CsNdS₂ (No. 166) / r2SCAN+rVV10 and r2SCAN / strongest infrared line wavenumber: 165 1/cm / intensity of the strongest IR band: 1230 km/mol / infrared intensity sum: 1564 km/mol / highest polar longitudinal optical phonon frequency: 282 1/cm
orthorhombic LiCuVO₄ / r2SCAN and HSE06 / strongest infrared line wavenumber: 631 1/cm / intensity of the strongest IR band: 2112 km/mol / infrared intensity sum: 5464 km/mol / highest polar longitudinal optical phonon frequency: 963 1/cm
CuGaTeS (No. 24) / r2SCAN / strongest infrared line wavenumber: 302 1/cm / intensity of the strongest IR band: 190 km/mol / infrared intensity sum: 850 km/mol / highest polar longitudinal optical phonon frequency: 321 1/cm
RbSbS₂ (No. 2) / r2SCAN+rVV10 and r2SCAN / strongest infrared line wavenumber: 123 1/cm / intensity of the strongest IR band: 386 km/mol / infrared intensity sum: 1287 km/mol / highest polar longitudinal optical phonon frequency: 365 1/cm
Ho3CuGeS7 (P63) / r2SCAN / strongest infrared line wavenumber: 241 1/cm / intensity of the strongest IR band: 1576 km/mol / infrared intensity sum: 4364 km/mol / highest polar longitudinal optical phonon frequency: 435 1/cm
Zn3MoN4 (Pmn21) / r2SCAN / strongest infrared line wavenumber: 665 1/cm / intensity of the strongest IR band: 2316 km/mol / infrared intensity sum: 8992 km/mol / highest polar longitudinal optical phonon frequency: 849 1/cm
MnW(PO₄)₂ (No. 11) / r2SCAN+U and HSE06 / strongest infrared line wavenumber: 1075 1/cm / intensity of the strongest IR band: 1833 km/mol / infrared intensity sum: 9487 km/mol / highest polar longitudinal optical phonon frequency: 1294 1/cm
Zn(AsF6)F (Imma) / r2SCAN / strongest infrared line wavenumber: 622 1/cm / intensity of the strongest IR band: 411 km/mol / infrared intensity sum: 1906 km/mol / highest polar longitudinal optical phonon frequency: 795 1/cm
Ag₂SiS₃ (No. 36) / r2SCAN / strongest infrared line wavenumber: 567 1/cm / intensity of the strongest IR band: 616 km/mol / infrared intensity sum: 2125 km/mol / highest polar longitudinal optical phonon frequency: 602 1/cm
Y2Hf2O5Se2 (I4/mmm) / r2SCAN / strongest infrared line wavenumber: 588 1/cm / intensity of the strongest IR band: 3416 km/mol / infrared intensity sum: 11809 km/mol / highest polar longitudinal optical phonon frequency: 956 1/cm
FeP4O11 (P-1) / r2SCAN+U and HSE06 / strongest infrared line wavenumber: 1061 1/cm / intensity of the strongest IR band: 1432 km/mol / infrared intensity sum: 12151 km/mol / highest polar longitudinal optical phonon frequency: 1375 1/cm
skutterudite IrP₃ / r2SCAN / strongest infrared line wavenumber: 286 1/cm / intensity of the strongest IR band: 820 km/mol / infrared intensity sum: 1021 km/mol / highest polar longitudinal optical phonon frequency: 496 1/cm